compound	system	functional	remark	mean ICOHP for Cl-Ru pairs where the added Cl binds to 3 Ru [eV]	ICOBI-derived mean bond order of Cl–Ru bonds formed by added Cl having 3 Ru in the first coordination shell
Cl-adsorbed Ru(101̄0) (θ = 8.7 Cl/nm², initially adsorbate-free surface)	0.92 nm² slab cell	r2SCAN+rVV10	from a provisional projection; r2SCAN+rVV10's magnetism here may be an artefact	-1.79	0.25